formula; symmetry; functional; n_HSE06; optical birefringence from the HSE06 hybrid functional
vanadium dioxyfluoride; Cmm2; HSE06, on the structure from r2SCAN+U, of the electrons alone, at long wavelengths; 1.935; 0.735
F8K4Nb3O8Ta; P2/c; HSE06, on the structure from r2SCANh, of the electrons alone, at long wavelengths; 1.727; 0.363
O3TiV; R-3; HSE06, on the structure from r2SCAN+U, of the electrons alone, at long wavelengths; 2.780; 0.263
HfLi2MoO6; R3; HSE06, on the structure from r2SCAN+U, of the electrons alone, at long wavelengths; 2.171; 0.003
Hg3Li8Mg4P8Zn; P-4; HSE06, on the structure from r2SCAN, of the electrons alone, at long wavelengths; 2.904; 0.006
Tl2SrTiS4; P21212; HSE06, on the structure from r2SCAN+rVV10, of the electrons alone, at long wavelengths; 2.491; 0.037
B2Cs2HfO9W; C222_1; HSE06, on the structure from r2SCAN, of the electrons alone, at long wavelengths; 1.616; 0.023
Mn2PdO6; Pbcn; HSE06, on the structure from r2SCAN+U, of the electrons alone, at long wavelengths; 3.051; 0.176